First-principles data

formula & system & theory & remark & total energy difference with respect to the wurtzite phase [meV per formula unit] \\
\hline
zinc blende AlN with Mg on 8.33% of the cation sites and Ti on 8.33% of the cation sites & stress-free, one quasi-random Al40Mg4Ti4N48 cell & GGA-PBEsol & not checked against measurements & 39.9 \\
Al0.75Sc0.25N, layered hexagonal, buckling suppressed by constraint, Si dopant on 6.25% and compensating V_cation on 2.08% of cation sites & fully relaxed, single Al32Sc12Si3N48 SQS & r²SCAN & not checked against measurements & 147.0 \\
planar-constrained hexagonal h-GaN with 25% of the cations replaced by Ca and 25% by Ti & fully relaxed, single Ga24Ca12Ti12N48 SQS & DFT-LDA & not checked against measurements & 161.8 \\
zincblende AlN with 50% Sc cation substitution & fully relaxed, single Al24Sc24N48 SQS & r²SCAN & not checked against measurements & 146.8 \\
planar-constrained hexagonal h-GaN with 2.08% of the cations replaced by Li and 4.17% by Zr & fully relaxed, single Ga45Zr2LiN48 SQS & DFT-LDA & not checked against measurements & 404.9 \\
Zn+Zr co-substituted GaN in the zinc blende structure (cation site fractions: Zn 12.5%, Zr 12.5%) & fully relaxed, single Ga36Zn6Zr6N48 SQS & HSE06 on r2SCAN+rVV10 geometries & not checked against measurements & 11.8 \\
rocksalt-structured AlN with 16.7% of its cation sites taken by Ca and 16.7% by Ti & fully relaxed, single Al32Ca8Ti8N48 SQS & HSE06 on r2SCAN+rVV10 geometries & the same calculation in r2SCAN+rVV10 missed its lab check & 258.6 \\
Mg+Ta co-substituted AlN in the zinc blende structure (cation site fractions: Mg 25%, Ta 12.5%) & fully relaxed, single Al30Mg12Ta6N48 SQS & GGA-PBEsol & not checked against measurements & 84.7 \\
planar-constrained hexagonal h-AlN with 4.17% of the cations replaced by Mg and 4.17% by Ti & fully relaxed, single Al44Mg2Ti2N48 SQS & DFT-LDA & not checked against measurements & 138.3 \\
Mg+Mo co-substituted AlN in the zinc blende structure (cation site fractions: Mg 12.5%, Mo 4.17%) & fully relaxed, single Al40Mg6Mo2N48 SQS & GGA-PBEsol & not checked against measurements & 48.9 \\
layered hexagonal (held flat) GaN with compensating vacancies on 4.17% of the cation sites and compensating vacancies on 4.17% of the N sites & Ga46N46 periodic cell, no epitaxial constraint, relaxed lattice & HSE06 on r2SCAN+rVV10 geometries & not checked against measurements & 373.5 \\
B1-phase Zn0.67Mg0.33O with Sn occupying 2.08% of the cation sites and 2.08% of the cation sites vacant for charge compensation & fully relaxed, single Zn30Mg16SnO48 SQS & r²SCAN & the same calculation in r2SCAN+rVV10 missed its lab check & 24.0 \\
rock salt-type Al0.83Sc0.17N:Y (16.7% of cations) & fully relaxed, single Al32Sc8Y8N48 SQS & r2SCAN+rVV10 & this method missed its lab check & 206.6 \\
layered hexagonal (held flat) AlN with Lu on 41.7% of the cation sites & stress-free, one quasi-random Al28Lu20N48 cell & DFT-LDA & not checked against measurements & 93.5 \\
rocksalt-structured AlN with 4.17% of its cation sites taken by Mg and 4.17% by Sn & fully relaxed, single Al44Mg2Sn2N48 SQS & GGA-PBEsol & the same calculation in r2SCAN+rVV10 missed its lab check & 231.7 \\
planar-constrained hexagonal h-AlN with 12.5% of the cations replaced by Ca and 12.5% by Ti & fully relaxed, single Al36Ca6Ti6N48 SQS & r2SCAN+rVV10 & not checked against measurements & 164.7 \\
Ga0.75Sc0.25N, layered hexagonal, buckling suppressed by constraint, Al dopant on 16.7% of cation sites & fully relaxed, single Ga28Sc12Al8N48 SQS & HSE06 on r2SCAN+rVV10 geometries & not checked against measurements & 243.5 \\
B1-phase AlN with Hf occupying 18.8% of the cation sites and 6.25% of the cation sites vacant for charge compensation & fully relaxed, single Al36Hf9N48 SQS & r2SCAN+rVV10 & this method missed its lab check & 150.3 \\
hexagonal GaN (layered, basal planes fixed flat) with site occupancies of 4.17% Zn (cation) and 4.17% O (anion) & fully relaxed, single Ga46Zn2N46O2 SQS & r²SCAN & not checked against measurements & 468.0 \\
zinc blende AlN & stress-free & RPA@r2SCAN on r2SCAN+rVV10 geometries & not checked against measurements & 49.8 \\
Al0.75Sc0.25N, layered hexagonal, buckling suppressed by constraint, Y dopant on 12.5% of cation sites & fully relaxed, single Al30Sc12Y6N48 SQS & GGA-PBEsol & not checked against measurements & 76.8 \\
rocksalt-structured AlN with 4.17% of its cation sites taken by Ca and 4.17% by Zr & fully relaxed, single Al44Ca2Zr2N48 SQS & GGA-PBEsol & the same calculation in r2SCAN+rVV10 missed its lab check & 204.1 \\
layered hexagonal (held flat) GaN with As on 8.33% of the anion sites & Ga48N44As4 periodic cell, no epitaxial constraint, relaxed lattice & HSE06 on r2SCAN+rVV10 geometries & not checked against measurements & 532.2 \\
rock salt-type Al0.67Sc0.33N:B (16.7% of cations) & fully relaxed, single Al24Sc16B8N48 SQS & GGA-PBEsol & the same calculation in r2SCAN+rVV10 missed its lab check & 77.6 \\